Calculated properties

Within HSE06, ZrNiZnAl (P-3m1) (remark: without LO-TO splitting) is found to have a highest optical phonon frequency at Γ of 320 cm⁻¹.
trigonal BaSr2MgSi2O8 (P-3m1) (constrained to the BaCa2MgSi2O8 lattice) was studied in CAM-B3LYP (remark: without LO-TO splitting), where its highest optical phonon frequency at Γ equals 1076 cm⁻¹.